Computed values

PBEsol predicts that cubic In4AsN3 (Pm-3m, #221) (remark: doubtful: the cell and its end members may not have kept one structure) has an energy of mixing from InN and InAs in the Fm-3m structure of 399.0 meV/atom.
PBE gives a neutral Sb vacancy in Al3AsSb2 (Cm) (under -1% of biaxial strain in the (001) plane, 30-atom cell, from the pure elements) (remark: doubtful) a formation energy of 3.1 eV.
HSE06 predicts that the (111) face of beta-lead fluoride (3.5 Å slab) has an electron affinity of 3.0 eV.
PBE gives Sn_{Sb} in a sheet of Sb2Se3 (antimony selenide) (substitution level 1/14) an electron affinity of 5.2 eV.